Simulation summary

crystal  space group  method  result
BaU2N4  Fd-3m, No. 227  r²SCAN  mean electron mass 1.60 electron masses
CsAg2YBr6  R3, No. 146  r²SCAN+rVV10  electron density of states mass 0.34 m_e; effective density of conduction states at 300 K 5e+18 per cm³; distance to the next conduction band 0.95 eV; hole mass 1.3 m_e; hole density of states mass 4.2 m_e; effective density of valence states at 300 K 2.1e+20 per cm³
Au5Sb  C2/m, No. 12  r²SCAN  unscreened plasma energy of free electrons 6.12 eV; least unscreened plasma energy over polarisations 5.75 eV; plasmonic quality −ε1/ε2 at 633 nm 0.66; sunlight absorbed by an opaque piece 29 %; daylight through a 10 nm film 22 %; width of hyperbolic range 0.00 eV
BaIr2GeP  I4mm, No. 107  r²SCAN  reflectance (450 nm) 35 %; reflectance (550 nm) 49 %; reflectance (633 nm) 48 %; reflectance (650 nm) 47 %
Tl2UI4F2  C2/m, No. 12  r²SCAN+U  nearest neighbours (U–F) 2.03 Å; nearest neighbours (U–I) 3.10 Å; nearest neighbours (Tl–I) 3.59 Å
Fe7Ni5  Cmmm  r²SCAN  mean Bader basin volume (Fe) 11.2 Å³; mean Bader basin volume (Ni) 11.7 Å³
Ca2NiSbO6  P-1, No. 2  r²SCAN+U  Curie Weiss temperature 9.4 K
CaAuZnAl2  Imm2, No. 44  r²SCAN  width of hyperbolic range 0.00 eV; mean interband ε2 from 800 to 2500 nm 23